At the HSEsol level, calcium yttrium indium sulfide (Ca2YInS4) [C2/m, monoclinic] shows a total magnetic moment per atom of 0.00 μ_B/atom.
According to GGA-PBE, NiMo2O7 [P21] has a calculated density of 3.47 g/cm^3, a signed distance to the hull of all other phases (positive above) of 19 meV per atom and a crystal binding energy relative to isolated atoms of 5.63 eV atom⁻¹.
According to r²SCAN+U with independent particles and HSE06's gap, at long wavelengths, Li3Mn2O5 [P-1] (gap: HSE06, wavelength: 589, thickness: 500) has a zero-frequency IPA refractive index n(0) of 2.28 and a static birefringence Δn (IPA) of 0.256.
At the r²SCAN level, MgCu4Sn-type YMgNi4 (remark: the magnetic order is undecided) shows a max. atomic moment of 0.16 Bohr magnetons, a magnetization of 0.07 T, a magnitude of the spin polarization at the Fermi level of 27 % and an E(lowest non-FM order) − E(FM) of 1 meV per magnetic atom.
According to r²SCAN, LiGdO2 [P21/c] has a calculated density of 7.09 g/cm^3, a signed distance to the hull of all other phases (positive above) of -3 meV per atom and a crystal binding energy relative to isolated atoms of 5.89 eV atom⁻¹.
At the r²SCAN level, NaFe(SO4)F [C2/c] shows a volume per atom of 11.8 Å^3/atom.
At the r²SCAN+U level, YCrTeO6 [P-31c, trigonal] shows a total magnetic moment per atom of 0.00 μ_B/atom.
At the an independent-particle absorption spectrum (r²SCAN+rVV10, shifted to HSE06's gap) level, ordered Sc2I1.5Cl1.5 [Cm, monoclinic] (gap: HSE06, wavelength: 589, thickness: 500) shows a computed absorption onset relative to the band gap of 0.20 eV, a variation of the optical absorption onset with polarisation of 0.28 eV, an abs. coeff. (589 nm) of 17.27 per μm, a theoretical maximum solar cell efficiency for a film 500 nm thick of 23.9 %, a n(589 nm) of 1.92 and a birefringence (λ = 589 nm) of 0.255.